vacancy-ordered double perovskite cesium hexabromostannate by LDA → formation energy from the elements -1.68 eV atom⁻¹
cubic Ru3Ge in Pm-3m by r2SCAN (remark: doubtful: it includes the strain energy of another functional's geometry) → formation energy from the elements 0.24 eV atom⁻¹
trigonal Tl8TeS3Se4 in P3m1 by LDA (remark: doubtful: it includes the strain energy of another functional's geometry) → formation energy from the elements -0.12 eV atom⁻¹
rhombohedral ordered In0.5Ga0.5Sb in R-3m by PBE → formation energy from the elements 0.04 eV atom⁻¹
Pb2Sn4SSe5 in Cm by SCAN → formation energy from the elements -0.45 eV atom⁻¹
tetragonal gold dioxide (AuO2) in P42/mnm by PBEsol → formation energy from the elements 0.07 eV atom⁻¹
cubic TaMnPtAl in F-43m by RPBE → formation energy from the elements -0.43 eV atom⁻¹
orthorhombic ordered InP0.75As0.25 in Amm2 by PET-OMat-S (machine-learned potential) → formation energy from the elements -0.23 eV atom⁻¹
hexagonal silica (SiO2) in P6222 by r2SCAN → formation energy from the elements -3.05 eV atom⁻¹; vs measured: SiO2 (alpha, P3121): formation enthalpy -910.94 kJ/mol (298 K)
tetragonal spinel ZnV2O4 by r2SCAN (remark: doubtful: it includes the strain energy of another functional's geometry) → formation energy from the elements -2.41 eV atom⁻¹
monoclinic AlVAs2I2 in Cm by SCAN (remark: doubtful: it includes the strain energy of another functional's geometry) → formation energy from the elements -0.30 eV atom⁻¹
trigonal Ga2CO in P3m1 by LDA (remark: doubtful: it includes the strain energy of another functional's geometry) → formation energy from the elements -0.51 eV atom⁻¹
tetragonal LaRh2InBi in I4mm by PBEsol → formation energy from the elements -0.44 eV atom⁻¹
monoclinic Ru2MoGe2Si4 in Cm by PET-OMAD-S (machine-learned potential) → formation energy from the elements -0.37 eV atom⁻¹
cubic barium stannate by SevenNet-l3i5 (machine-learned potential) → formation energy from the elements -2.18 eV atom⁻¹
tetragonal ordered W0.75Mo0.25O3 in P4/mmm by LDA (remark: doubtful: it includes the strain energy of another functional's geometry) → formation energy from the elements -2.41 eV atom⁻¹
tetragonal Cs2NiO2 in I4/mmm by PBEsol → formation energy from the elements -1.15 eV atom⁻¹
CdZn2O3 in P3m1 by PBE → formation energy from the elements -1.23 eV atom⁻¹
orthorhombic WVSe4 in Cmmm by MACE-MPA-0 (machine-learned potential) → formation energy from the elements -0.33 eV atom⁻¹
WCrSiN in Pmm2 by r2SCAN+rVV10 (remark: doubtful: it includes the strain energy of another functional's geometry) → formation energy from the elements -0.18 eV atom⁻¹
tetragonal Na3AuBr4 in I4/mmm by PET-OMAD-S (machine-learned potential) → formation energy from the elements -1.18 eV atom⁻¹
NiSiAs in F-43m by PBE → formation energy from the elements -0.08 eV atom⁻¹
In2SbAsSe3Te3, 2D sheet by PBEsol → formation energy from the elements -0.19 eV atom⁻¹
orthorhombic Sn2CSiO8 in Cmmm by revTPSS (remark: doubtful: it includes the strain energy of another functional's geometry) → formation energy from the elements -1.40 eV atom⁻¹